Computed values

Q: What does MACE-MPA-0 (machine-learned potential) give for the Au-Hg-Sn compound Au2HgSn [P-6m2, hexagonal]?
A: The lowest optical phonon at the zone centre (negative if imaginary) is 20.40 cm⁻¹.

Q: What does DFT (PBEsol) give for Pb3NSb [Pm-3m, cubic]?
A: The lowest optical phonon at the zone centre (negative if imaginary) is -204.3 cm⁻¹.

Task: estimate the SevenNet-l3i5 (machine-learned potential) result for magnesium zirconium hafnium oxide (Mg4ZrHfO8) [C2/m, monoclinic].
Answer: lowest optical phonon at the zone centre (negative if imaginary) 84.33 cm⁻¹

Task: estimate the MS2 result for a sheet of P.
Answer: lowest optical phonon at the zone centre (negative if imaginary) 148.9 cm⁻¹

Q: What does PET-OMat-S (machine-learned potential) give for MgHgCd3S5 [R3m]?
A: The lowest optical phonon at the zone centre (negative if imaginary) is 24.88 cm⁻¹.

Task: estimate the DFT-LDA result for SnSiO4 [Pc, monoclinic].
Answer: lowest optical phonon at the zone centre (negative if imaginary) 50.26 cm⁻¹, mean electronic relative permittivity 2.993 and long-wavelength refractive index (mean over directions) 1.730

Task: estimate the DFT (PBE) result for ScAlSi2O7 [C2, monoclinic].
Answer: lowest optical phonon at the zone centre (negative if imaginary) 110.0 cm⁻¹

Q: What does DFT-LDA give for La2O3 [P-3m1] (+2.4% biaxial strain in the (10-10) plane)?
A: The lowest optical phonon at the zone centre (negative if imaginary) is 104.0 cm⁻¹.

Task: estimate the DFT-LDA result for alpha-GaN (+2% biaxial strain in the (0001) plane).
Answer: lowest optical phonon at the zone centre (negative if imaginary) 139.2 cm⁻¹

Q: What does MACE-MPA-0 (machine-learned potential) give for the Ta-Co compound TaCo3 [Pm-3m, cubic] (on the lattice of TaRu3)?
A: The lowest optical phonon at the zone centre (negative if imaginary) is 96.23 cm⁻¹.

Q: What does SevenNet-0 (machine-learned potential) give for BaFeCO2 [P4/mmm, tetragonal]?
A: The lowest optical phonon at the zone centre (negative if imaginary) is -253.3 cm⁻¹.

Q: What does Stillinger-Weber (force field) give for cadmium mercury zinc telluride (CdHg2ZnTe4) [Pmm2, orthorhombic]?
A: The lowest optical phonon at the zone centre (negative if imaginary) is 41.13 cm⁻¹.

Task: estimate the DFT (PBEsol) result for cubic BaSnO3 [Pm-3m].
Answer: lowest optical phonon at the zone centre (negative if imaginary) 120.9 cm⁻¹

Q: What does DFT (PBEsol) give for AuCuHgI4 [P222]?
A: The lowest optical phonon at the zone centre (negative if imaginary) is 10.41 cm⁻¹.

Q: What does SCAN give for rutile SnO2?
A: The lowest optical phonon at the zone centre (negative if imaginary) is 127.5 cm⁻¹.

Q: What does SevenNet-l3i5 (machine-learned potential) give for cesium silver aluminum hydride (Cs2AgAlH6) [Fm-3m, cubic]?
A: The lowest optical phonon at the zone centre (negative if imaginary) is -91.41 cm⁻¹.

Task: estimate the DFT (PBEsol) result for LiBO2 [P21/c].
Answer: lowest optical phonon at the zone centre (negative if imaginary) 100.8 cm⁻¹, mean electronic relative permittivity 2.654 and long-wavelength refractive index (mean over directions) 1.629

Task: estimate the MACE-MPA-0 (machine-learned potential) result for NbWMoSi6 [Imm2].
Answer: lowest optical phonon at the zone centre (negative if imaginary) 130.3 cm⁻¹

Q: What does PBE+D3(BJ) give for LiOH [P4/nmm, tetragonal] (-2.4% uniaxial strain along [110])?
A: The lowest optical phonon at the zone centre (negative if imaginary) is 276.8 cm⁻¹, the mean electronic relative permittivity is 2.376 and the long-wavelength refractive index (mean over directions) is 1.542.
As measured, unstrained LiOH (P4/nmm) has a refractive index of 1.464.

Task: estimate the DFT (PBE) result for RbNaHI [P4mm] (+2% uniaxial strain along [001], other dimensions held).
Answer: lowest optical phonon at the zone centre (negative if imaginary) 34.80 cm⁻¹, mean electronic relative permittivity 2.751, long-wavelength refractive index (mean over directions) 1.659 and birefringence (extraordinary less ordinary index) -0.056

Q: What does DFT-LDA give for cesium cadmium fluoride (CsCdF3) [Pm-3m, cubic]?
A: The lowest optical phonon at the zone centre (negative if imaginary) is 84.43 cm⁻¹.

Task: estimate the DFT (PBE) result for beryllium oxide (BeO) [F-43m, cubic] (+0.8% biaxial strain in the (111) plane).
Answer: lowest optical phonon at the zone centre (negative if imaginary) 672.0 cm⁻¹ and mean electronic relative permittivity 3.111
When unstrained BeO (P63mc) is measured, the electronic permittivity is 2.95 (square of refractive index).

Q: What does CHGNet 0.3.0 (machine-learned potential) give for GeSi3 [P3m1, trigonal] (-1.5% biaxial strain in the (0001) plane)?
A: The lowest optical phonon at the zone centre (negative if imaginary) is 93.88 cm⁻¹.

Q: What does MACE-MPA-0 (machine-learned potential) give for the Ca-La-Hf-Zn compound CaLa2HfZn4 [R-3m, rhombohedral]?
A: The lowest optical phonon at the zone centre (negative if imaginary) is 50.78 cm⁻¹.